Task: estimate the r²SCAN result for tetragonal Co12 Cr1 V3 (P4/mmm).
Answer: ρλ along the worst axis 16.0 ×10⁻¹⁶ Ω m² and charge-current spin polarization P$_j$ -38 %

Q: What does r²SCAN give for tetragonal Mn1 Ru1 Sc1 Si2 (I$\bar{4}$m2)?
A: The Sc 3d PDOS at E$_F$ (states/eV/Sc atom) is 0.45, the Mn 3d PDOS at E$_F$ (states/eV/Mn atom) is 0.26, the Ru 4d PDOS at E$_F$ (states/eV/Ru atom) is 0.43 and the Si 3p PDOS at E$_F$ (states/eV/Si atom) is 0.13.